- cyclo[C(CH3)(SiI2)CHCHCHCH] on the Si-terminated ZrSi2 (021) facet (axis convention c < a < b): rev-vdW-DF2 (remark: this method missed its lab check; some starts fell apart, so it may be short-lived) reaction energy of formation from gaseous CH4, SiH4, HI and H2 3.53 eV